{"compound": "PtNiSi2", "space_group": "Pmn2_1, #31", "system": "point defect In_Si (site 2 of 2), x_In = 25%", "method": "DFT (PBE)", "DOS near E_F (about ±0.4 eV) [states/eV per atom]": 0.393}
{"compound": "MoCoSi", "space_group": "F-43m", "system": "Al substituting for Si, 12.5% Al", "method": "BLYP", "remark": "doubtful: the average over energy may be far from the value at the Fermi level itself, and can even change the other way", "DOS near E_F (about ±0.4 eV) [states/eV per atom]": 0.992, "spin polarization near the Fermi level [%]": 29.19}
{"compound": "SnGeSiN4", "space_group": "Cc, #9", "method": "PET-OMAD-S (machine-learned potential)", "atomic volume [Å^3/atom]": 12}
{"compound": "t-hafnium dioxide", "system": "point defect Ti_Hf, doped at 1 in 8, biaxially strained by +0.5% in the (001) plane", "method": "DFT (PBEsol)", "theoretical largest spacing between adjacent energy levels near the Fermi level [eV]": 3.488, "theoretical energy gap between occupied and unoccupied states [eV]": 3.488, "experiment": "undoped HfO2 (phase not stated): band gap 5.5 eV (bulk)"}
{"compound": "SnO2", "space_group": "P3221", "system": "(0001) surface, 10.6 Å film", "method": "DFT (PBEsol)", "ionization potential (IP) [eV]": 7.5, "experiment": "SnO2 (P42/mnm): ionisation energy 7.9 eV"}
{"compound": "ordered Ge0.5Si0.5O2(010) slab", "space_group": "Pc, #7", "system": "10.2 Å thick", "method": "PBE+D3", "surface energy per unit area [J m⁻²]": 1.5}
{"compound": "MoSeTe", "space_group": "P-3m1, #164", "system": "2D slab, 4-layer stack", "method": "HSE06@PBE", "ionization potential (IP) [eV]": 5.0}
{"compound": "titania-II(100) slab", "space_group": "Pbcn, #60", "system": "6.9 Å thick", "method": "DFT (PBE)", "electron affinity [eV]": 5.3, "experiment": "TiO2 (rutile, P42/mnm): electron affinity 4 eV"}
{"compound": "PbMgSe2(11-20) slab", "space_group": "R-3m, #166", "system": "6.1 Å thick", "method": "DFT (PBEsol)", "ionization potential (IP) [eV]": 4.4}
{"compound": "gupeiite (triiron silicide)", "system": "point defect Ge_Si, substitution level 1/8", "method": "DFT (PBEsol)", "DOS near E_F (about ±0.4 eV) [states/eV per atom]": 0.832, "spin polarization near the Fermi level [%]": 10.94, "net spin magnetisation per cell [Bohr magnetons]": 38.91, "maximum atom-resolved spin moment [Bohr magnetons]": 2.479}
{"compound": "TaWN2(11-20) slab", "space_group": "P-6m2, #187", "system": "5.8 Å thick", "method": "DFT (PBE)", "surface energy per unit area [J m⁻²]": 2.2}
{"compound": "tungsten disilicide (WSi2)", "system": "thin film exposing the (001) face, roughly 12 angstroms thick", "method": "DFT (PBE)", "DOS near E_F (about ±0.2 eV) [states/eV per atom]": 0.531}
{"compound": "ordered Mg1.5Zn0.5In", "space_group": "Amm2, #38", "method": "PET-MAD-S 1.6 (machine-learned potential)", "atomic volume [Å^3/atom]": 21}
{"compound": "AlB2-type yttrium diboride", "space_group": "P6/mmm, #191", "method": "DFT (LDA)", "DOS near E_F (about ±0.4 eV) [states/eV per atom]": 0.354}
{"compound": "In3GaP2As2", "space_group": "Amm2, #38", "system": "point defect Ga_In^× (site 2 of 2), 32-atom host supercell", "method": "DFT (r2SCAN)", "theoretical largest spacing between adjacent energy levels near the Fermi level [eV]": 0.520, "theoretical energy gap between occupied and unoccupied states [eV]": 0.520}
{"compound": "SnBiSbTe4", "space_group": "R3m, #160", "system": "point defect Sb_Sn^×, 28-atom host supercell, chemical potentials taken from the elemental phases", "method": "PET-OMat-S (machine-learned potential)", "remark": "doubtful: it includes the strain energy of another functional's geometry", "energy of formation [eV]": 0.7}